Within GGA-PBEsol, the band of the bend of OH bonded to Mo and Zn (the lower in wavenumber of 2 such; one mode per cell) at the reacting site after the step O-H* + MoO2Cl2 → O-MoO2Cl* + HCl on hydroxylated w-ZnO(0001) with a bridging OH density of 5.6 nm⁻² (1.1 nm² cell) (remark: not checked against measurements; the slab has an unscreened polarization field; the product may have lower forms) is found to have an infrared band strength per cell for out-of-plane polarisation of 20 km/mol.

SiCl2* → SiCl* + Cl* on Ru(0001) was studied in optB88-vdW//rev-vdW-DF2 (remark: not checked against measurements), where its reaction energy relative to isolated adsorbed species, without coadsorbate interactions equals -0.77 eV.

A V_Ga center in GaN (charge -1, spin 1, about Cs symmetry, nucleus: Ga with 4 N at 1.86 to 1.99 Å, 3.32 Å from the atom with the most spin, mean of 2 alike) was studied in r²SCAN on HSE06 geometries, where its ⁶⁹Ga quadrupolar coupling constant CQ equals -26.5 MHz and its spin-up minus spin-down electron count in the atom's Voronoi cell equals -0.002 electrons.

Within RPBE//rev-vdW-DF2, MoNCl3* + H* → MoNCl2* + HCl* on the Mo/N-terminated β-Mo2N(001) surface (remark: the program warned about an electronic state; only an estimate, as no saddle converged) is found to have an ETS − EIS, with the reactants adsorbed separately as the initial state of 2.05 eV.

Within ωB97X-D3(BJ), the reactant complex of the gas-phase abstraction MoO2(acac)2 + H → MoO2(CH3C(O)CHC(CH2)O)(acac) + H2 (doublet; acac: acetylacetonate) is found to have a length of the C–H bond that is cleaved in the reaction of 1.10 Å, a Mayer bond order of the C–H bond broken in the reaction of 0.95, a H–H distance (bond formed in the reaction) of 3.89 Å and a MBO(H–H) for the bond made in the reaction of 0.00.

Pt on Si's site in 4H-SiC (P63mc) (on the hexagonal site of Si, net spin 3 μB at charge -1 and 2 μB at charge -2) was studied in HSE (remark: such energies were too low in their lab check), where its vertical luminescence energy for conduction-band electron capture, initial defect charge -1 equals 0.23 eV, its vertical defect-to-conduction-band transition energy, initial charge -2 equals 0.74 eV, its vertical emission energy for radiative capture of a hole by the defect in charge state -2 equals 2.40 eV and its vertical photoionization energy for hole emission from charge state -1 equals 2.91 eV.

Within transition-state theory on r²SCAN+rVV10, a single Cu adatom at a close-packed step on Cu(100) with Si in every other edge site (remark: this method missed its lab check on barriers; the added element's arrangement is assumed) is found to have a hopping rate per path for step descent at 25 °C of 22 s⁻¹, a hopping rate per path for step descent at 100 °C of 4100 s⁻¹, a hopping rate per path for step descent at 250 °C of 1.5e+06 s⁻¹ and a hopping rate per path for step descent at 400 °C of 4.1e+07 s⁻¹.

Within rev-vdW-DF2//r²SCAN+rVV10, the reaction Hf* + F* + HCOOH(g) → Hf(HCOO)* + HF(g) at a top Hf atom (originally bonded to 5 F and 1 O) on amorphous HfO2 (6.7 F nm⁻²) (1.19 nm² cell) (remark: not checked against measurements; one patch of a glass that a learned potential made; the surface is metastable, as it has a lower form) is found to have a ΔE of ligand uptake of -0.11 eV.

An O atom (neighbours Ga at 1.86 Å (which has 4 O), Ga at 1.86 Å (4 O), In at 2.11 Å (4 O); 3.76 Å from the defect) at an O vacancy holding one H (charge 0; as H on metal; the missing O was bonded to 3 In and 1 Zn; nearest metals In at 2.0 Å, In at 2.1 Å, Zn at 2.4 Å, Zn at 3.2 Å and Zn at 3.2 Å) in a-InGaZnO (In:Ga:Zn = 2:1:3) was studied in r²SCAN (remark: not checked against measurements; a learned potential made the glass; it may ionize in a larger cell; this form is never the stable one in HSE06), where its A_iso(¹⁷O) equals -75.0 MHz, its ¹⁷O hyperfine tensor eigenvalue closest to zero equals -65.0 MHz, its ¹⁷O hyperfine principal value (intermediate in magnitude) equals -66.0 MHz and its largest-magnitude ¹⁷O A-tensor principal component equals -93.0 MHz.

Within r²SCAN + T-matrix and Boltzmann transport, Mg on In's site in ZnInGaO4 (R3m) (ordered model, charge -1, no free-carrier scattering, 1e20 defects/cm³) (remark: this method missed its lab check on dopants that give free carriers; the defect's scattering is probably a little low; the real, disordered material conducts heat much less well) is found to have an average rate of phonon scattering by defects at 0.5 THz from bond-stiffness changes alone of 0.0056 ns⁻¹, an average rate of phonon scattering by defects at 1 THz from bond-stiffness changes alone of 0.084 ns⁻¹, an average rate of phonon scattering by defects at 1.5 THz from bond-stiffness changes alone of 0.37 ns⁻¹, an average rate of phonon scattering by defects at 2 THz from bond-stiffness changes alone of 1.0 ns⁻¹, an average rate of phonon scattering by defects at 3 THz from bond-stiffness changes alone of 27 ns⁻¹ and an average rate of phonon scattering by defects at 4 THz from bond-stiffness changes alone of 26 ns⁻¹.

the I-loss channel forming GeH2I⁻ in DEA to gaseous GeH2I2 was studied in r²SCAN-D4//ωB97X-D3(BJ) (remark: not checked against measurements), where its Eth (thermochemical, 0 K) equals 0.21 eV.

Within HSE, a Be_Si center in α-quartz SiO2 (in its lowest form at each charge) (remark: the spin is unsure; the supercell may bias an open shell's anisotropy; depends on the cell's size; not checked against measurements) is found to have a (0/-1) charge transition level above the VBM at -1.5% hydrostatic volume change of 2.245 eV, a (0/-1) charge transition level above the VBM at +1.5% hydrostatic volume change of 2.258 eV, a CTL (0/-1) referenced to the valence band edge, -2% in-plane biaxial strain on (001) of 2.179 eV, a CTL (0/-1) referenced to the valence band edge, +2% in-plane biaxial strain on (001) of 2.281 eV, a thermodynamic transition level (0/-1) relative to the valence band maximum, uniaxial stress along [100] giving -1% strain, energetically preferred orientation of 2.266 eV and a thermodynamic transition level (0/-1) relative to the valence band maximum, uniaxial stress along [100] giving +1% strain, energetically preferred orientation of 2.273 eV.